Task: estimate the hybrid DFT (HSE06) result for La2CrCoO6 [R-3].
Answer: magnetization M 0.70 μB/atom

Task: estimate the HISS result for monoclinic CrAu₄ [C2/m] (biaxially strained by +3% in the (001) plane).
Answer: magnetization M 0.00 μB/atom

Q: What does AM05 give for Mn4Al3GaGe4 [I4mm]?
A: The magnetization M is 0.55 μB/atom.

Q: What does PBEsol+U give for cubic Ca₂ZrMnO₆ [Fm3̄m] (lattice parameters set to Sr₂ZrMnO₆ values)?
A: The magnetization M is 0.30 μB/atom.

Task: estimate the DFT-PBEsol result for InNiF6 [R-3].
Answer: magnetization M 0.12 μB/atom

Task: estimate the hybrid DFT (HSE06) result for tetragonal CeAgO [P4/nmm].
Answer: magnetization M 0.32 μB/atom

Q: What does SOGGA give for orthorhombic HfV₂O [Cmmm]?
A: The magnetization M is 0.10 μB/atom.

Q: What does DFT (r2SCAN) give for tetragonal Hf₂V₂CN₃ [P4/mmm] (remark: doubtful)?
A: The magnetization M is 0.41 μB/atom.